Simulation summary

- InGaZnO4 (R3m), -2% uniaxial strain along [0001]: PBEsol (remark: doubtful) c-axis κ_lat at 300 K 16.17 W/mK
- nickel tin antimonide Ni₅SnSb (P4/mmm, No. 123): PET-OMat-S (machine-learned potential) bulk modulus B 145 GPa
- MoSi2-type Ti₂Pd (I4/mmm, No. 139), (100)-plane biaxial strain: -3%: PBEsol frequency of the lowest Γ-point optical mode (negative values denote imaginary frequencies) 162.0 1/cm
- bismuth copper oxide BiCuO₄ (Cmmm, No. 65): HISS (remark: doubtful: it relaxed to a cell whose proportions differ from the given one's by over 8%) DOS within ~0.2 eV of EF 0.147 states/eV per atom
- Ba₂Au intermetallic (Fm3̄m, No. 225): HSE06 E_form -0.43 eV/atom
- Sr₂OPo (P4/nmm, No. 129), +4.5% [001]/[110] shear strain: PET-MAD-S 1.6 (machine-learned potential) energy difference ΔE with respect to the unstrained lattice 2.161 meV/atom, shear stress σs 0.587 GPa
- potassium thallium tin bromide KTlSn₂Br₆ (R3, No. 146): r2SCAN (remark: without LO-TO splitting) maximum zone-center phonon frequency (no LO-TO splitting) 175 1/cm
- PtRh₂Ga intermetallic (Cmmm, No. 65): r2SCAN average volume per atom 14.2 Å3/atom
- K₂Mg₂PBi (P4mm, No. 99): r2SCAN electron effective mass m* 0.17 mₑ
- Sr₂CaSnTe₂Se₂ (P2/m, No. 10), +3.6% [001]/[010] shear strain: PBEsol (remark: without LO-TO splitting) maximum zone-center phonon frequency (no LO-TO splitting) 217 1/cm
- lithium cadmium tin bromide Li₂CdSnBr₆ (R3, No. 146): r2SCAN computed minimum direct band gap 2.993 eV
- LiHfPtIn intermetallic (F4̄3m, No. 216), at the lattice parameters of LiHfPtAl: r²SCAN+rVV10 computed bandgap energy 1.54 eV
- Mg₃HfPd₄ intermetallic (P4/mmm, No. 123): PET-OMat-S (machine-learned potential) frequency of the lowest Γ-point optical mode (negative values denote imaginary frequencies) 55.84 1/cm
- Ti₂GeC (R3m, No. 160): LAK DOS within ~0.2 eV of EF 0.413 states/eV per atom, avg. Fermi velocity vF 4.964 10⁵ m/s
- ordered LiGaS₁.₅Se₀.₅ (C2, No. 5): r²SCAN+D3(BJ)-ATM average electronic part of the relative permittivity 4.768, zero-frequency electronic refractive index (directional average) 2.184
- Y6AlSnC2 (Fm-3m): HSE06 computed bandgap energy 0.00 eV
- delafossite AgAlO₂ (R3̄m, No. 166): PBEsol frequency of the lowest Γ-point optical mode (negative values denote imaginary frequencies) 100.2 1/cm, average lattice thermal conductivity at 300 K 44.69 W/mK, 300 K lattice thermal conductivity (LTC) transverse to the c axis 47.11 W/mK, c-axis κ_lat at 300 K 39.85 W/mK, isotopically pure lattice thermal conductivity κ_pure at 300 K, averaged over x, y and z 45.23 W/mK
- Ba2LiAuAs2 (P-6m2): r²SCAN+SOC E_form -1.14 eV/atom
- Mg₃STe₂ (P3̄m1, No. 164), ε_biax = +2% in the (101̄0) plane, all other strains zero: r2SCAN (remark: without LO-TO splitting) maximum zone-center phonon frequency (no LO-TO splitting) 296 1/cm
- Ni₄AgAl₅ intermetallic (P4/mmm, No. 123): HSE03 DOS within ~0.2 eV of EF 0.282 states/eV per atom
- NbGa intermetallic (Cmcm, No. 63): HSE06 average volume per atom 16.4 Å3/atom
- shirokshinite (K₀.₅Na₀.₅MgSi₂O₅F), [100] axis strained by -4.5%, remaining dimensions unchanged: PBEsol energy difference ΔE with respect to the unstrained lattice 17.30 meV/atom, σ (uniaxial, tension positive) -9.701 GPa
- beryllium mercury telluride BeHg₃Te₄ (P4̄m2, No. 115): r2SCAN frequency of the lowest Γ-point optical mode (negative values denote imaginary frequencies) 11.07 1/cm
- ordered Na₀.₇₅Li₀.₂₅CuS (C2/m, No. 12): PET-OMat-S+D3(BJ) (machine-learned potential) E_form -0.74 eV/atom